DFT results

At the r2SCAN level, neutral Va_{Ni} (site 1 of 3) in CoNi3Si4 (Pm, #6) (32-atom cell) shows a density of states within about 0.4 eV of the Fermi level of 0.266 states/eV per atom.
At the PBEsol level, a (11-20) slab of Cd2SSe (P3m1, #156) (8.4 Å film) shows a surface energy of 0.32 J/m².
At the r2SCAN level, GeSi3O8 (Cmmm, #65) shows a lattice constant a of 5.968 Å, a lattice constant b of 6.015 Å and a lattice constant c of 5.453 Å.
At the PBEsol level, the (010) surface of WMoSi4 (Cmmm) (11.7 Å film) shows a work function of 4.50 eV.
According to PBEsol, neutral Y_{La} in LaYO3 (P3m1, #156) (under +2% of biaxial strain in the (0001) plane, 30-atom cell) has a calculated widest gap near the Fermi level of 3.842 eV and a calculated gap between filled and empty levels of 3.842 eV.
At the PBE+D3(BJ) level, a (100) slab of In2GaP3 (I-4m2, #119) (8.1 Å film) (remark: doubtful: it includes the strain energy of another functional's geometry) shows a surface energy of 0.86 J/m².
According to LDA, a thin film exposing the (11-20) face of Si3C (about 8 Å thick, with Ge for the outermost Si) has a work function of 4.63 eV.
According to HSE06@PBE, a (100) slab of In2SeS (Pmn2_1, #31) (6.0 Å film) has a calculated band gap of 1.28 eV.
At the PET-OMAD-S (machine-learned potential) level, ScAlGa (Imma) shows a formation energy of -0.54 eV per atom.
At the PBEsol level, Zn4HfZr3O12 (R3, #146) shows a volume of 11.6 Å³ per atom.
At the PBE0@PBE level, BiPTa2O4Se4 (Cm, #8) shows a calculated band gap of 2.97 eV.
According to LDA, a (110) slab of Ti4CN3 (P4/mmm, #123) (10.7 Å film) has a density of states within about 0.2 eV of the Fermi level of 0.453 states/eV per atom.
According to MACE-MPA-0 (machine-learned potential), Ti2MnCo (P4/mmm, #123) has a lowest optical phonon at the zone centre (negative if imaginary) of 156.2 cm⁻¹.
According to PBEsol, N_{O} (site 2 of 6) in HgZnSeSO8 (Pm, #6) (1 in 16) has a net spin moment of the cell of 1 μB and a largest spin moment on one atom of 0.558 μB.
At the PBE level, Cr2TaNbO8 (C222, #21) shows a volume of 12.2 Å³ per atom.
According to PBEsol, a (11-20) slab of HfSiC2 (R3m, #160) (6.6 Å film) has an ionization energy of 3.87 eV.